PBEsol predicts that Ba2BiAsO6 (R-3) (on the lattice of Ba2BiSbO6) has an electron effective mass m* of 0.30 m_e.

MGGAC predicts that Cs2BaCd2Se4 (C2/m) has an electron effective mass m* of 0.32 m_e.